Simulation summary

At the GGA-PBEsol level, B2 MgAg (biaxially strained by +1.5% in the (111) plane) shows a density of electronic states g(E) within roughly 0.2 eV on either side of the Fermi level of 0.290 states/eV per atom, an average vF of 12.80 10⁵ m/s, a strain energy per atom of 4.255 meV per atom and a mean in-plane stress σ∥ (positive = tensile) of 2.482 GPa.